First-principles data

compound & symmetry & functional & formation energy from the elements [eV/atom] \\
\hline
Sb2TeSeS & C2/m & PBEsol+D3(BJ) & -0.33 \\